DFT results

Q: What does r2SCAN+rVV10 give for Rb2KAg3P2 [R-3m]?
A: The average QTAIM atomic volume of Rb is 27.0 Å^3, the average QTAIM atomic volume of K is 24.6 Å^3, the average QTAIM atomic volume of Ag is 24.9 Å^3 and the average QTAIM atomic volume of P is 33.3 Å^3.

Q: What does r2SCAN+U+rVV10 give for Rb2VBr4 [I4/mmm]?
A: The average QTAIM atomic volume of Rb is 29.2 Å^3, the average QTAIM atomic volume of V is 12.1 Å^3 and the average QTAIM atomic volume of Br is 38.8 Å^3.

Task: estimate the r2SCAN+rVV10 result for SrYAuSe3 [Cmcm].
Answer: average QTAIM atomic volume of Sr 19.2 Å^3, average QTAIM atomic volume of Y 14.9 Å^3, average QTAIM atomic volume of Au 23.4 Å^3 and average QTAIM atomic volume of Se 30.8 Å^3

Q: What does r2SCAN give for YCoSn2 [Cmcm]?
A: The average QTAIM atomic volume of Y is 16.4 Å^3, the average QTAIM atomic volume of Co is 16.4 Å^3 and the average QTAIM atomic volume of Sn is 25.0 Å^3.

Q: What does r2SCAN+rVV10 give for RbTl2CaCl5 [Immm]?
A: The average QTAIM atomic volume of Rb is 31.6 Å^3, the average QTAIM atomic volume of Tl is 33.0 Å^3, the average QTAIM atomic volume of Ca is 12.3 Å^3 and the average QTAIM atomic volume of Cl is 34.1 Å^3.

Q: What does r2SCAN give for NdNiAl4 [Cmcm]?
A: The average QTAIM atomic volume of Nd is 20.1 Å^3, the average QTAIM atomic volume of Ni is 27.5 Å^3 and the average QTAIM atomic volume of Al is 14.7 Å^3.

Task: estimate the r2SCAN result for LaTiRh2Al [I-4m2].
Answer: average QTAIM atomic volume of La 21.7 Å^3, average QTAIM atomic volume of Ti 11.2 Å^3, average QTAIM atomic volume of Rh 27.4 Å^3 and average QTAIM atomic volume of Al 8.6 Å^3

Q: What does r2SCAN give for MgB7 [Imma]?
A: The average QTAIM atomic volume of Mg is 5.0 Å^3 and the average QTAIM atomic volume of B is 8.3 Å^3.

Task: estimate the r2SCAN+rVV10 result for C12H12BrNO5 [P21].
Answer: average QTAIM atomic volume of C 9.3 Å^3, average QTAIM atomic volume of H 5.8 Å^3, average QTAIM atomic volume of O 15.9 Å^3, average QTAIM atomic volume of N 7.2 Å^3 and average QTAIM atomic volume of Br 36.8 Å^3

Q: What does r2SCAN+U give for Sr4Nb3VO12 [Im-3m]?
A: The average QTAIM atomic volume of Sr is 16.4 Å^3, the average QTAIM atomic volume of Nb is 9.1 Å^3, the average QTAIM atomic volume of V is 8.4 Å^3 and the average QTAIM atomic volume of O is 13.1 Å^3.

Task: estimate the r2SCAN result for Pd2ZnBi [P4/mmm].
Answer: average QTAIM atomic volume of Pd 18.1 Å^3, average QTAIM atomic volume of Zn 11.9 Å^3 and average QTAIM atomic volume of Bi 22.4 Å^3

Q: What does r2SCAN give for MgIrB [P6222]?
A: The average QTAIM atomic volume of Mg is 5.4 Å^3, the average QTAIM atomic volume of Ir is 23.8 Å^3 and the average QTAIM atomic volume of B is 8.6 Å^3.